When orthorhombic magnesium monosulfide (MgS) (space group No. 63) is calculated with r²SCAN+rVV10, the reciprocal of the direction-averaged inverse hole effective mass is 1.026 mₑ.

When triclinic C6H6N4O2 (space group No. 2) (ε_biax = +2% in the (100) plane, all other strains zero) is calculated with HISS (remark: doubtful), the reciprocal of the direction-averaged inverse hole effective mass is 5.302 mₑ.